We ran BEEF-vdW on rescaled rev-vdW-DF2 geometries on a substitutional Ni atom in the topmost atomic layer of the stepped Mo(321) surface (remark: the same calculation in rev-vdW-DF2 missed its lab check on pure metals) and found that its substitution energy relative to bulk Mo and ferromagnetic bulk Ni is -0.46 eV and its ΔE_seg (this site minus the equivalent site at 4.0 Å depth) is -1.28 eV. When gaseous AlMe2(nPr) (name: dimethyl(propyl)aluminium) is calculated with r2SCAN-D4//ωB97X-D3(BJ) (remark: not checked against measurements; the ion is at best metastable), the electron affinity E(optimized neutral) − E(optimized anion) is 0.13 eV and the vertical photodetachment energy of the anion is 0.82 eV. When the reaction MoO(HCl)(NH)Cl* → MoO(NH)Cl* + HCl* on Mo/N-terminated β-Mo2N(001) is calculated with rev-vdW-DF2 (remark: this method missed its lab check), the Ea from the adsorbed reactant is 0.16 eV. When PCl3 adsorbed on adsorbate-free Si(100) with p(2×2) dimer buckling (1.18 nm² supercell) is calculated with r2SCAN+rVV10, the nearest-neighbour distance from the molecule's P to surface Si is 2.30 Å. We ran HSE on Mg and Hf co-doped wurtzite GaN (4.17% and 4.17% of cation sites, respectively) (fully relaxed, single Ga44Mg2Hf2N48 SQS) (remark: this method missed its lab check) and found that its calculated band-gap energy (counting any defect levels) is 3.2 eV. We ran HSE06 on r2SCAN geometries on an O atom (bonded to 4 Zn; to 1 In and 3 Zn without the defect; 3.54 Å from the defect) at an O vacancy (charge 0; the missing O was bonded to 4 Zn; nearest metals Zn at 1.5 Å, Zn at 1.8 Å, Zn at 1.9 Å, Zn at 3.2 Å and Zn at 3.3 Å) in amorphous In-Ga-Zn oxide (In:Ga:Zn = 1:1:4) (remark: such values missed their lab check; a learned potential made the glass) and found that its C_Q(¹⁷O) is -1.49 MHz. We ran DFT-LDA on Lu-doped wurtzite Ga0.75Sc0.25N with Lu on 2.08% of cation sites (stress-free, Ga35Sc12LuN48 SQS supercell, one configuration, monodomain) (remark: the same calculation in r2SCAN+rVV10 missed its lab check) and found that its piezoelectric coefficient d33 is 10.4 pm/V, its piezoelectric coefficient d31 is -4.2 pm/V, its piezoelectric coefficient d15 is -3.8 pm/V and its effective piezoelectric coefficient d33,f of a clamped film along c is 6.32 pm/V. When ScRhSi (space group #62) (structure optimized with r2SCAN, axes chosen so that c > a > b) is calculated with r2SCAN with spin–orbit coupling + Boltzmann transport with a constant mean free path (remark: not checked against measurements), the relative resistivity change in a transverse magnetic field (orbital effect, averaged over three axes, B times mean free path of 100 T nm) is 0.77 %, the relative resistivity change in a transverse magnetic field (orbital effect, averaged over three axes, B times mean free path of 1000 T nm) is 27 %, the orbital Δρ∥/ρ0 averaged over three axes at Bℓ = 100 T·nm is 0.17 % and the orbital Δρ∥/ρ0 averaged over three axes at Bℓ = 1000 T·nm is 6.2 %. When a shorted capacitor of tetragonal (P4mm) BaTiO3 (001) between SrO-ended SrRuO3(001) electrodes (17 cation planes thick, ending in TiO2, at -2.2% biaxial strain, cubic perovskite SrRuO3 strained to fit the film, abrupt single-domain model) is calculated with TASK on r2SCAN+rVV10 geometries (remark: the same calculation in HSE06 missed its lab check; sensitive to spin; a band edge is near the Fermi level in r2SCAN+rVV10, so carriers may spill into the film), the electron barrier height for polarization directed away from the interface is 1.61 eV, the electron barrier height for polarization directed toward the interface is 0.21 eV, the hole Schottky barrier height with polarization pointing away from the interface is 1.06 eV and the φBp at the interface where P points from the film into the electrode is 2.46 eV. When an In atom (neighbours O at 2.10, 2.12, 2.13, 2.20, 2.21 and 2.60 Å; nearest metal Ga at 2.92 Å; 4.95 Å from the defect) at an O vacancy (charge +1; the missing O was bonded to 1 In, 1 Ga and 1 Zn; nearest metals Ga at 1.9 Å, Zn at 2.1 Å, Zn at 2.6 Å, In at 3.0 Å and Ga at 3.7 Å) in amorphous indium gallium zinc oxide with an atomic ratio of In:Ga:Zn = 2:1:2 is calculated with r²SCAN (remark: a learned potential made the glass; this form is never the stable one in HSE06), the Ns↑ − Ns↓ in the atom's PAW sphere is 0.004 electrons, the p-electron spin moment of the atom within its PAW sphere is 0.005 electrons and the d spin density integrated over the atom's PAW sphere is 0.002 electrons. When rock-salt MgO with 4 Be for Mg in 16 formula units (one quasi-random cell, (111) film at +1% biaxial strain, space group P1, pseudocubic axes a ≤ b ≤ c) is calculated with GGA-PBEsol (remark: not checked against measurements; for one orientation of the dopants; includes local shifts around the defects), the average Mg polar off-centering along a is 0.048 Å, the average b-axis polar displacement of magnesium atoms is 0.055 Å, the c component of the average Mg polar displacement is 0.076 Å and the point-charge polarization with formal ionic charges is 52.0 μC/cm2. We ran dielectric-dependent range-separated hybrid r2SCAN on substitutional Ge on the Mo site in freestanding 2H-MoS2 monolayer and found that its highest accessible stable charge state q is 1 e and its q_min (stable charge states) is -2 e. We ran B2GP-PLYP-D3(BJ)//ωB97X-D3(BJ) on electron-impact ion-pair formation from gas-phase GaCl3(PH3) giving GaCl2(PH3)⁺ and Cl⁻ (remark: not checked against measurements) and found that its thermochemical threshold Eth(0 K) is 7.50 eV. We ran r²SCAN on a dangling bond of N3≡Ga• type near the SiO2 interface with both polar faces of Al0.25Ga0.75N (0.6 Å into the Al0.25Ga0.75N from interface 1, the metal face, (0001), of Al0.25Ga0.75N against SiO2, total charge 0, reaction: among the atoms of Ga• + HF, a step that breaks O-H and forms O-H) (remark: one path at one site in one model; a more direct path may be much lower; more than one step, with one saddle converged; the reactants have a lower arrangement; only H's modes are counted; not checked against measurements) and found that its zero-point energy of the transition state minus that of the reactant state, with hydrogen is -0.191 eV, its change in forward barrier height due to zero-point energy, deuterated is -0.135 eV, its ΔZPE of the reverse barrier with hydrogen is -0.199 eV, its ZPE correction to the reverse activation energy (D) is -0.141 eV, its ZPE correction to the reaction energy (H) is 0.007 eV and its zero-point energy contribution to ΔE of reaction, with deuterium is 0.005 eV. When the reaction O-AlMe2* + N2O → O-AlMe(OMe)* + N2 (oxidant's insertion; following O-H* + AlMe3 → O-AlMe2* + CH4; the grafted Al is bonded to one O and one OH of the surface) on silanol-terminated SiO2(101) in the α-cristobalite structure, αOH = 4.9 OH/nm² (single silanols only) (1.63 nm² surface cell) is calculated with r2SCAN+rVV10 (remark: not checked against measurements), the ΔE_ads before reaction (negative if bound) is -0.32 eV, the reaction energy ΔE, separated reactants → separated products is -3.54 eV, the ΔE_rxn from the separated reactants to the adsorbed products, prior to desorption is -3.68 eV and the energy needed to release the adsorbed product into the gas phase is 0.14 eV. We ran r2SCAN on r2SCAN+rVV10 geometries on an m-Hf0.5Zr0.5O2 (-111) slab in vacuum (P21/c, 5 cation layers) (Hf/Zr in alternate layers, double-sided adsorption, 3 H2O per side, cell area 44 Å²) (remark: not checked against measurements; sensitive to the arrangement of H) and found that its magnitude of the vacuum potential step across the slab is 0.01 eV.